Simulation summary

[EV93] Hf2NbAl (No. 123), neutral Hf-site vacancy (V_{Hf}), 32-atom host supercell: density of states within about 0.4 eV of the Fermi energy = 1.001 states/eV per atom
[r2SCAN] CaNiSi2, slab model of the (11-20) surface, thickness: approx. 8 Å, indexing: ordered cell, substitution: Sr for outermost Ca: vacuum work function = 3.23 eV
[r2SCAN] (001) Ti3Ni2Si4 surface (No. 12), 13.6 Å thick film: E_surf = 1.69 J/m2
[r2SCAN] GaAl2BAs4 (No. 25), neutral B-on-Ga antisite defect (B_{Ga}), 64-atom supercell, referenced to the pure elements: defect formation energy = 1.73 eV
[r2SCAN+SOC] In4TeS3 (Pm), Bi substituting for Te, 1 in 4 (remark: doubtful: it includes the strain energy of another functional's geometry): energy of substitution = 1.68 eV
[r2SCAN+SOC] Ga5Al3N5P3 (No. 156), In substituting for Ga (In_{Ga}) (site 4 of 5), 1/15 substitution: density of states within about 0.4 eV of the Fermi energy = 0.055 states/eV per atom
[HSE06+D3] SrBi2O4 (No. 166), 2D sheet, layer count 2: electron effective mass = 1.20 m_0
[HSE06] Cs2Na3LiAs2 (Pm), neutral Cs vacancy (site 2 of 2), 32-atom cell (remark: doubtful): net spin magnetisation per cell = 1 μ_B
[PBEsol+D3(BJ)] (100) AgInS2 surface (No. 31), 10.3 Å thick film: electron affinity = 4.76 eV
[r2SCAN] CdHg3Se4 (P-43m): E_f = -0.36 eV atom⁻¹
[PBEsol] (100) Sc4FeRh3 surface (No. 139), 6.7 Å thick film: vacuum work function = 4.15 eV
[r2SCAN] Co4Ni5 (I4/mmm), (100) surface, 3.7 Å film: density of states within about 0.2 eV of the Fermi energy = 1.137 states/eV per atom, spin polarization near E_F = -73.87 %, largest atomic spin magnetic moment = 2.135 μ_B
[MACE-MPA-0 (machine-learned potential)] ZrSnO4 (No. 88) (remark: doubtful: the cell and its end members may not have kept one structure): alloy formation enthalpy from the P42/nmc parent compounds ZrO2 and SnO2 = -16.03 meV/atom
[optB86b-vdW] Mn3Fe (No. 194): density of states within about 0.2 eV of the Fermi energy = 1.246 states/eV per atom
[PBEsol] Ca4AgCuN2 (No. 38): bulk modulus = 56 GPa
[r2SCAN] (100) LaRhAsF surface (No. 129), 12.0 Å thick film: density of states within about 0.2 eV of the Fermi energy = 0.314 states/eV per atom